Dy2CuAu (space group Fm-3m) by r2SCAN meta-GGA → volume 22.1 Å³/atom
GaAlB2Sb4 (space group Pmm2), +1% biaxial strain in the (001) plane by AM05 → energy relative to the unstrained cell 1.659 meV/atom, mean in-plane stress, positive in tension 1.186 GPa
Cs2LiIrCl6 (space group Fm-3m) by HSE12s → transverse speed of sound in a polycrystal 1.429 km/s, elastic Debye temperature 160.8 K
LiIBr2 (space group P63/mmc) by MACE-MPA-0 (machine-learned potential) (remark: without LO-TO splitting) → highest zone-center phonon 253 cm-1
L12 Fe3Ga (space group Pm-3m), -1% biaxial strain in the (001) plane by vdW-DF2 → magnetic moment 1.73 μB/atom
Mg2CdZnTe4 (space group Pmm2) by HSE06 hybrid DFT → density 4.649 g/cm³, mean distance to the nearest neighbour 2.738 Å, lattice constant a 4.522 Å, lattice constant b 9.072 Å, lattice constant c 6.414 Å, mean distance from Cd to its 4 nearest neighbours 2.836 Å
Cd3Ga3Te2SeI3 (space group P31m) by optB88-vdW → volume 33.2 Å³/atom
AuPt3 (space group Pmmm) by r2SCAN meta-GGA → density of states within about 0.2 eV of the Fermi level 1.294 states/eV per atom, mean Fermi velocity 3.327 10⁵ m/s, Drude plasma energy (mean over directions) 6.248 eV, resistivity times mean free path, ρλ (mean over directions) 6.465 10⁻¹⁶ Ω m²
Sr2Ag (space group I4/mmm) by r2SCAN meta-GGA → resistivity from phonons at 300 K (in the basal plane) 20.66 μΩ cm, resistivity from phonons at 300 K (along c) 18.17 μΩ cm, electron-phonon coupling constant λ 0.293, electrons' mean free path at 300 K 10.32 nm
GaBP2 (space group R3m), (0001) biaxial strain, ε = +3% by DFT-LDA → energy relative to the unstrained cell 20.25 meV/atom, mean in-plane stress, positive in tension 6.661 GPa
Pd3MgIn2 (space group P-3m1) by AM05 → formation energy -0.61 eV/atom
Hf4CF3 (space group Pm-3m) by MS0 → volume 13.2 Å³/atom